Computed values

With LDA, we obtain for w-AlN:In with In at 41.7% of cation sites (zero stress, one Al28In20N48 SQS supercell, coherent switching path through the planar layered-hexagonal structure) (remark: not checked against measurements) a switching barrier E_b of 329.7 meV per formula unit, an energy difference between the reversed and initial states at fixed dopant positions of -1.3 meV per formula unit and a spontaneous polarization P_s (half the switched charge along c) of 125.6 μC/cm2. With RPBE on rescaled r²SCAN geometries, we obtain for a free-standing (100) slab, 0.75 nm thick, of cubic ruthenium aluminide (Pm-3m, cubic) (5 atomic layers, Al-terminated on both sides, ordered Cl adlayer of 5.6 atoms/nm² on the top surface, T = 300 K, transport along [011]) (remark: not checked against measurements) a ballistic conductance normalised to width of 5.90 G₀/nm, an area-normalized ballistic conductance of 0.605 ×10¹⁵ S/m², a specific ballistic conductance (G/A) divided by its bulk value of 0.456, a conductivity relative to bulk at the same constant relaxation time of 0.436 and a G_bal/G_bal,clean along the same crystal direction of 1.31. Calculations on the Si PKA in cubic silicon (Fd-3m, cubic) (PKA coordinated by 4 Si, 144-atom supercell, 0 K, recoil direction [0.72 1 0.27], 24° from the direction to a bonded neighbor, impact parameter 1.0 Å with the Si atom 2.1 Å ahead, single trajectory, PKA energy 20.6 eV) with r²SCAN molecular dynamics (remark: from the last frame, without relaxing) yield a number of silicon vacancies remaining of 1, a number of surviving interstitials, off-site atoms and antisites of 1, a number of atoms relocated to another lattice site of their own species of 0.00 and a distance between the initial and final positions of the primary knock-on atom (PKA) of 0.9 Å. Calculations on cubic trinickel silicide (Pm-3m, cubic) (Ni-rich by 0.2 at.%) with PBEsol + dilute-defect thermodynamics (remark: the same calculation in r2SCAN missed its lab check on diffusion in compounds; uses lower magnetic states in which it wasn't relaxed) yield an effective activation energy for diffusion via the Ni antisite-vacancy pair at 300 °C (formation + migration) of 3.30 eV. With r²SCAN+rVV10, we obtain for an N atom (in C4H12NSi; bonded to 2 C and Si; accepting an H bond from O) of the adsorbed product of the step O-H* + SiH2(NEt2)2 → O-SiH2(NEt2)* + HNEt2 on hydroxylated α-Al2O3(0001) surface with 15.3 bridging OH groups per nm² (surface coverage 0.73 nm⁻²) (remark: the product may have lower forms) an interatomic distance between bonded N and C atoms of 1.47 Å, an interatomic distance between bonded N and Si atoms of 1.74 Å, a d(H···A) of the H-bond accepted from O of 1.81 Å and a perpendicular height above the outermost heavy atom of the adsorbate-free substrate of 2.5 Å. With transition-state theory on rev-vdW-DF2//r²SCAN+rVV10, we obtain for the reaction C-H* + RuO4 → C-(RuO4·H)* on noncrystalline SiO2 with a surface Si-CH3 concentration of 4.1 per nm² (surface cell area 1.45 nm², p = 10 Pa) (remark: this method missed its lab check on sticking probabilities; a lower, reacted state exists; may include the release of crowding strain; one patch of a glass that a learned potential made; the product can fall back, so it assumes a further step that takes 1 s; the slab may have a lower form) a log10 of the net turnover frequency in s⁻¹ at 150 °C, neglecting competing reactions of -10.0, a log10 of the net turnover frequency in s⁻¹ at 250 °C, neglecting competing reactions of -8.1, a log10 of the net turnover frequency in s⁻¹ at 350 °C, neglecting competing reactions of -7.1 and a log10 of the net turnover frequency in s⁻¹ at 450 °C, neglecting competing reactions of -7.6. Calculations on a Zn atom (bonded to 4 O; 3.88 Å from the defect) at interstitial H (charge -1; as a hydroxyl; nearest metals Zn at 2.5 Å, Zn at 2.5 Å, Ga at 2.7 Å, In at 2.9 Å and Ga at 3.0 Å) in InGaZnO4 (amorphous) with HSE06 on r²SCAN geometries (remark: such values missed their lab check; a learned potential made the glass; it may ionize in a larger cell; metals trap two of the electrons, and in HSE06 such forms are almost never as stable as charge +1) yield a C_Q (e²qQ/h) of ⁶⁷Zn of -13.7 MHz. Calculations on the vapor-phase ligand metathesis of RhCl(CO)2 with Al(C2H5)3 giving Rh(C2H5)(CO)2 and Al(C2H5)2Cl with r²SCAN-D4//ωB97X-D3(BJ) (remark: not checked against measurements) yield a reaction enthalpy ΔH_r (298 K) of -106.1 kJ mol⁻¹. With RPBE, we obtain for Au_{Rh} in fcc rhodium metal (remark: the same calculation in PBEsol missed its lab check) a one third of the trace of the isotropic elastic dipole tensor, Tr(P)/3 (positive if the defect expands the lattice) of 5.8 eV. Calculations on an In atom (bonded to 6 O; 2.63 Å from the defect) at interstitial H (charge +1; as a hydroxyl; nearest metals In at 2.5 Å, In at 2.6 Å, In at 2.9 Å, In at 3.2 Å and Zn at 3.2 Å) in amorphous In-Zn oxide (In:Zn = 1:1) with HSE06 on r²SCAN geometries (remark: such values missed their lab check, which had only other elements; a learned potential made the glass; includes a lasting rearrangement of the glass) yield a ¹¹⁵In nuclear quadrupole coupling constant (C_Q) of 106 MHz. Calculations on h-BN-like Al0.67Sc0.33N with 8.33% Y substitution on the cation sublattice, layers constrained to be planar (in-plane cell vectors of the wurtzite phase's (0001) plane scaled by +1% biaxial strain, one special quasi-random Al28Sc16Y4N48 cell) with LDA (remark: not checked against measurements) yield a cell length a of 3.343 Å and a lattice constant c of 4.445 Å. Calculations on the gas-phase dissociative ionization e⁻ + ZnMe(CH2tBu) → ZnMe⁺ + CH2tBu + 2 e⁻ with r²SCAN-D4//ωB97X-D3(BJ) (remark: not checked against measurements) yield an E_th (thermochemical, 0 K) of 10.24 eV. Calculations on fcc Ir(110) with 15.1 O atoms per nm², deposited at random and annealed (mean of 2 samples, 125 Å² surface cell) with PBEsol + Boltzmann transport (remark: the same calculation in r2SCAN missed its lab check) yield a diffusivity of surface scattering, 1 - p (0 if perfectly specular) of 0.908, a resistivity size-effect coefficient per surface, Δρ × t, thick-film limit, average over current directions of 6.30 μΩ cm nm, a surface-scattering contribution to the resistivity–thickness product per surface, thick-film limit, current along [1-10] of 5.02 μΩ cm nm and a surface-scattering contribution to the resistivity–thickness product per surface, thick-film limit, current along [001] of 7.59 μΩ cm nm. With r²SCAN+rVV10 on rescaled rev-vdW-DF2 geometries, we obtain for Sb in place of one Si atom 0.6 Å below the Ni-terminated δ-Ni2Si(100) surface (axes b < a < c, Sb relaxes off the site) (remark: the same calculation in rev-vdW-DF2 missed its lab check on pure metals) a ΔE_seg (this site minus the equivalent site at 3.5 Å depth) of -2.11 eV. Calculations on aqueous Si-O scission with H2SO4 as the etching species (SiF3-OSiH3 cluster for SiO2) (1 M pre-complexed etchant, +3 explicit H2O, associative route, alternative to the lowest route found) with r²SCAN-D4/SMD//B3LYP-D4 (remark: this method missed its lab check) yield a ΔG‡ at 25 °C (maximum rise in G from the reactants or any prior minimum) of 67.8 kJ mol⁻¹. Calculations on the reaction cyclo[CH2CH2CH2CHCHCH]* → chd* + H* on Si-terminated tetragonal WSi2(112) (chd: 1,3-cyclohexadiene) with rev-vdW-DF2 (remark: this method missed its lab check; the barrier may be too low, as DFT didn't follow the whole path) yield an activation barrier relative to the adsorbed reactant of 0.80 eV. Calculations on the aqueous cleavage of the Ga-O bond of Ga(OH)F(H2O)-OGa(OH)2(H2O) (a cluster model of Ga2O3) by OH⁻ (3 further explicit waters, etchant at 1 mol/L, hydrolysis) with ωB97M-V/C-PCM//B3LYP-D4 (remark: this method missed its lab check; the metal has fewer neighbors than in many solids, so may react far more easily than its film; the metal may hold too few waters; ωB97M-V's barriers on metals are below measured ones; forms with a further bridge, which can be much lower, were left out) yield a ΔG‡ at 25 °C (maximum rise in G from the reactants or any prior minimum) of 20.8 kJ mol⁻¹ and a log₁₀(k_TST/s⁻¹) per bond (25 °C, [etchant] = 1 M) of 9.1. With r²SCAN, we obtain for orthorhombic Bi3Ni (Pnma, orthorhombic) (r2SCAN-optimized geometry with lattice parameters b < a < c) (remark: without dispersion, so weakly bound layers or chains may lie too far apart) a ballistic-limit conductance per cross-sectional area, current crossing the (111) plane of 0.419 ×10¹⁵ S/m². Calculations on (3-aminopropyl)triethoxysilane adsorbed on bare (0001) face of ruthenium (slab cell with a surface area of 1.01 nm²) with rev-vdW-DF2//r²SCAN+rVV10 (remark: this method missed its lab check on desorption; crowded by its periodic images) yield a molecular adsorption energy, E(surface + molecule) − E(surface) − E(molecule) of -2.12 eV. With PBEsol on HSE06 geometries, we obtain for the C_{N}-C_{Si} associate in beta-silicon nitride (charge +2, spin 1/2, on the N site with 3 Si at a mean 1.73 Å, about Cs symmetry, nucleus: C with 2 N at 1.36 Å and 1 C at 1.47 Å, part of the defect, 1.47 Å from the atom with the most spin) an A_iso(¹³C) of -27.7 MHz, an axial component b of the carbon-13 hyperfine tensor (A∥ = a + 2b) of -1.61 MHz and a net spin within the atom's Voronoi cell of 0.004 electrons. With r²SCAN+rVV10, we obtain for a parallel bilayer of InSe in AbbA BccB stacking (sites lettered from the bottom, anions in capitals, in an applied vertical field D/ε0, positive upward, atoms held fixed) (remark: not checked against measurements) an out-of-plane electronic sheet polarizability divided by ε_0 (slope of the potential step as a function of field) of 14.37 Å. With ωB97X-D3(BJ), we obtain for the reactant complex (RC) of the protolysis AlF3(g) + H2O2(g) → Al(OOH)F2(g) + HF(g) (in the singlet electronic state) a S − ΣS(free reactants) at 298 K, 1 bar of -148.8 J/(mol K) and a sum of Hirshfeld charges on the atoms of the first reactant of -0.26 e. Calculations on H interstitial in 3:1:1 (In:Ga:Zn) amorphous In-Ga-Zn oxide with HSE06 (relaxed in HSE06) (remark: a learned potential made the glass; not checked against measurements; the RPA puts such levels lower in energy) yield a standard deviation across samples of the (+1/-1) charge transition level, using the most stable site for each charge state (hydride only for charge -1) of 0.10 eV. Calculations on CHNH adsorbed on Cu(111) with rev-vdW-DF2 (remark: this method missed its lab check) yield an energy of formation from CH4(g), NH3(g) and H2(g) of 2.34 eV. With ωB97M-V//ωB97X-D3(BJ), we obtain for the gas-phase ion-pair formation e⁻ + MeCHO → HCO⁺ + CH3⁻ + e⁻ (parent molecule: acetaldehyde) (remark: not checked against measurements) an E_th (thermochemical, 0 K) of 11.74 eV. Calculations on the loss of one Cl atom from adsorbed WO2Cl to the W(110) surface, leaving WO2* and Cl* with harmonic transition-state theory on r²SCAN+rVV10//rev-vdW-DF2 (remark: the same calculation in rev-vdW-DF2 missed its lab check on barriers) yield a log10 k_f(200 °C) in s⁻¹ of 7.6, a log10 k_f(300 °C) in s⁻¹ of 8.4, a log10 k_f(400 °C) in s⁻¹ of 9.0 and a log10(k_rev/s⁻¹) at 300 °C, per site at unit coverages of 4.3. Calculations on rock salt Al0.75Sc0.25N with Y on 2.08% of the cation sites (stress-free, one quasi-random Al35Sc12YN48 cell) with PBEsol (remark: not checked against measurements) yield a cell length a of 4.194 Å. With r²SCAN + transition-state theory with a kT/h prefactor, we obtain for a Si dangling bond (backed by three Si, a centre of the Pb family) near the interface of model 2 of the SiO2/Si(001) interface (1.2 Å into the Si from interface 2, total charge 0, reaction: Si-H + HF → Si-F + H2) (remark: one path at one site in one model; not checked against measurements) a log10(k_f/s⁻¹) with zero-point energy correction at 125 °C of -5.5 and a log10(k_f/s⁻¹) with zero-point energy correction at 400 °C of 2.2. Calculations on CoCp2 adsorbed on Mo(110), with half a layer of O in threefold hollows (2×1) (0.89 intact molecules per nm²) with r²SCAN+rVV10 yield a q_ads (Bader, net) of 0.50 e, a change in work function on adsorption (ΔΦ) of -2.22 eV and an adsorbate spin magnetic moment from Hirshfeld partitioning (absolute value) of 0.34 μB. Calculations on O_S point defect in suspended monolayer 1T-HfS2 with rev-vdW-DF2 (remark: such values missed their lab check) yield a (2+/0) CTL above the VBM of -0.87 eV, a (2+/0) CTL below the CBM of 2.09 eV and an ε(+2/0) − E_vac of -7.39 eV. Calculations on a surface Hf atom (bonded to 5 F and 2 O, and to N of the adsorbate; 1.0 Å below the adsorbate-free surface's top heavy atom) beside intact adsorbed Hf(NMe2)4 on monoclinic HfO2 (-111) surface after fluorination (18.3 × 10¹⁴ F atoms/cm²) (surface coverage 0.76 nm⁻²) with PBEsol ΔSCF on r²SCAN+rVV10 geometries (remark: its lab check passed, but had no case like this; the surface is metastable, as it has a lower form; a bond of the surface opens; less sure, as electrons probably drifted into a level that the hole pulls down; less sure for a transition metal in a compound) yield a Hf 4f7/2 binding energy shift relative to the substrate peak of 1.36 eV. With rev-vdW-DF2//r²SCAN+rVV10, we obtain for the reaction CH3* + H* → CH4(g) (recombinative desorption) at two neighbouring atoms of a step's edge (C-CH3 and C-H) on 4H-SiC(0001) with single-bilayer steps and hydrogen passivation everywhere but the reaction site (lateral cell area of 2.62 nm²) (remark: not checked against measurements) a ΔE to the non-interacting products (reaction energy) of 3.10 eV.